Computed values

According to PBEsol on HSE06 geometries, the vacancy-aluminum pair (Vac$_{O}$–Al$_{Zr}$) in baddeleyite (O$_2$Zr) (charge +2, spin 1/2, on the O site with 3 Zr at a mean 2.09 Å, about C1 symmetry, nucleus: Zr with 6 O at 2.02 to 2.22 Å, 2.15 Å from the atom with the most spin) (remark: the isotropic part lacks core polarization) has an anisotropic component (A∥ − A$_{iso}$)/2 of the ⁹¹Zr hyperfine tensor of 0.36 MHz.